{"compound": "MoZr2Hf2C5", "space_group": "R3m", "system": "neutral hafnium-on-zirconium antisite defect (site 1 of 2), 30-atom cell", "method": "HSE06", "remark": "doubtful: the cells may differ in a second way, such as a distortion that only some of them made, so their differences needn't come from the stated change", "density of states within about 0.4 eV of the Fermi level [states/eV per atom]": 0.129}
{"compound": "TaCu5", "system": "(101) film, about 10 Å thick ({301} on the underlying tetragonal axes), with Ag for the outermost Cu", "method": "PBEsol", "work function [eV]": 4.55}
{"compound": "Sc3Fe8Ga", "space_group": "Cm", "method": "r2SCAN", "density of states within about 0.4 eV of the Fermi level [states/eV per atom]": 0.710, "spin polarisation near the Fermi level [%]": -36.87, "largest spin moment on one atom [μB]": 2.539}
{"compound": "WLuSr2O6", "space_group": "C2/m", "system": "neutral native strontium interstitial, 30-atom cell", "method": "r²SCAN+D3(BJ)", "density of states within about 0.4 eV of the Fermi level [states/eV per atom]": 0.382}
{"compound": "CuCaO2", "space_group": "Cmcm", "system": "neutral copper vacancy, 32-atom cell, from the pure elements", "method": "N12", "remark": "doubtful: it includes the strain energy of another functional's geometry", "formation energy [eV]": 1.13}
{"compound": "SrCuNiP2", "space_group": "I-4m2", "system": "Zn substituting for Ni, 1 in 5", "method": "mBEEF", "remark": "doubtful: it includes the strain energy of another functional's geometry", "substitution energy [eV]": 0.72}
{"compound": "FePt", "space_group": "Pmma", "method": "PBEsol", "lattice constant a [Å]": 4.335, "lattice constant b [Å]": 2.680, "lattice constant c [Å]": 4.602, "density [g/cm³]": 15.58, "mean distance to the nearest neighbour [Å]": 2.618, "mean distance from Pt to its 12 nearest neighbours [Å]": 2.670, "experimental value": "FePt (tetraferroplatinum, tetragonal, P4/mmm): density = 15.16 g/cm³"}
{"compound": "NbSmNaKO5 (100)", "space_group": "P4/nmm", "system": "5.6 Å film", "method": "MACE-MPA-0 (machine-learned potential)", "surface energy [J/m2]": 0.71}
{"compound": "Hf4C2AsTe", "space_group": "P-6m2", "system": "zirconium dopant on a hafnium site (site 1 of 2), 1 in 16", "method": "LDA", "density of states within about 0.4 eV of the Fermi level [states/eV per atom]": 0.342}
{"compound": "chalcopyrite Ga0.5Al0.5As (110)", "space_group": "I-42d", "system": "18.0 Å film", "method": "mBEEF", "remark": "doubtful: it includes the strain energy of another functional's geometry", "surface energy [J/m2]": 0.77}
{"compound": "Bi2Cu2CaO4Se2", "space_group": "I4/mmm", "system": "neutral selenium vacancy, 33-atom cell", "method": "r²SCAN+D3(BJ)", "mean outward shift of the defect site's first shell of neighbours [Å]": 0.261, "largest shift of a host atom [Å]": 0.263}
{"compound": "Ge5Si (100)", "space_group": "P2_1/m", "system": "13.8 Å film, hydrogen-capped", "method": "r²SCAN+SOC", "ionization potential [eV]": 4.56}
{"compound": "trinickel phosphide", "space_group": "P1", "method": "HSE06", "density of states within about 0.4 eV of the Fermi level [states/eV per atom]": 0.361}
{"compound": "Pt3Al", "space_group": "P4/mbm", "system": "In substituting for Al, 1 in 8", "method": "r2SCAN", "density of states within about 0.4 eV of the Fermi level [states/eV per atom]": 0.523}
{"compound": "AlV2N", "space_group": "R-3m", "system": "neutral vanadium-on-aluminum antisite defect, 28-atom cell", "method": "PBEsol", "density of states within about 0.4 eV of the Fermi level [states/eV per atom]": 0.837}
{"compound": "Pd5Si", "space_group": "Cmcm", "system": "neutral silicon vacancy, 36-atom cell, Si-rich", "method": "TM", "remark": "doubtful: it includes the strain energy of another functional's geometry", "formation energy [eV]": 3.05}